At the r2SCAN level, Si-terminated IrSi(001) surface, MnP structure type, atomically flat and clean (cleaved so that the top layer lies 0.79 Å above the next layer, (Si), 1×1 cell) shows a top interlayer relaxation Δd$_{12}$ (negative = contraction) of -5.5 %. According to r2SCAN, hcp Ru(0001) with a flat, clean surface (A = 101 Å² per surface cell) has a top interlayer relaxation Δd$_{12}$ (negative = contraction) of -3.8 %. According to r2SCAN, Al-terminated Os2Al3-type Ru2Al3(001) with a flat, clean surface (cut with its top layer 1.51 Å above the next (Ru) layer, primitive surface cell) has a top interlayer relaxation Δd$_{12}$ (negative = contraction) of -15.6 %. According to r2SCAN, bare, flat fcc Ir(310) surface (primitive in-plane cell) has a top interlayer relaxation Δd$_{12}$ (negative = contraction) of -11.6 %. According to r2SCAN, D513 Cu2Al3(11-20) with a flat, clean surface (A = 142 Å² per surface cell) has a top interlayer relaxation Δd$_{12}$ (negative = contraction) of 1.4 %. According to r2SCAN, Si-terminated TiSi(100) surface, FeB structure type, atomically flat and clean (cleaved so that the top layer lies 0.57 Å above the next layer, (Si), 1×1 cell) has a top interlayer relaxation Δd$_{12}$ (negative = contraction) of -33.6 %.